Simulation summary

compound; system; functional; remark; H binding energy E_B w.r.t. the free atom in the p-type limit (E_F at the VBM of 4H-SiC, positive means bound) [eV]
P on Si's site with added H near the interface of nitrided SiO2 on the polar faces of 4H-SiC; 3.3 Å into the 4H-SiC from interface 1, the Si face, (0001), of 4H-SiC against nitrided SiO2; r²SCAN; "one site in one model; the passivant doesn't stay bonded at the defect; its depth differs with its charge; not checked against measurements"; 1.22